First-principles data

| compound | symmetry | functional | result |
|---|---|---|---|
| hexagonal Hf2V3Ru | P63/mmc | r²SCAN | electrons per atom (filled shells, Hf 5d) 3.1; band centre from the Fermi level (filled shells, Hf 5d) -1.56 eV; electrons per atom (filled shells, V 3d) 3.9; band centre from the Fermi level (filled shells, V 3d) -1.36 eV; electrons per atom (filled shells, Ru 4d) 7.3; band centre from the Fermi level (filled shells, Ru 4d) -2.90 eV |
| orthorhombic Mg2Zr3PdPt2Al | Amm2 | r²SCAN | electrons per atom (filled shells, Al 3p) 2.5; band centre from the Fermi level (filled shells, Al 3p) -3.03 eV |
| triclinic C9H10AgClN6O4 | P-1 | r2SCAN+rVV10 | electrons per atom (filled shells, N 2p) 3.3; band centre from the valence band top (filled shells, N 2p) -4.67 eV; electrons per atom (filled shells, H 1s) 0.6; band centre from the valence band top (filled shells, H 1s) -6.25 eV; electrons per atom (filled shells, Cl 3p) 1.4; band centre from the valence band top (filled shells, Cl 3p) -8.46 eV |
| Sr2SmCu2TaO8 | P4/mmm | r2SCAN+U | electrons per atom (filled shells, Sm 5d) 1.3; band centre from the valence band top (filled shells, Sm 5d) -3.08 eV; electrons per atom (filled shells, Cu 3d) 9.2; band centre from the valence band top (filled shells, Cu 3d) -3.53 eV; electrons per atom (filled shells, Ta 5d) 2.4; band centre from the valence band top (filled shells, Ta 5d) -4.61 eV |